Computed values

When orthorhombic Au-Bi compound Au11Bi3 (Immm) is calculated with r2SCAN meta-GGA, the worst-axis resistivity scaling figure of merit ρ0 × λ is 27.6 ×10⁻¹⁶ Ω m².
We ran r2SCAN+rVV10 on Bi2Cu2ScO4S2 (I4/mmm) and found that its formation energy is -1.5 eV per atom.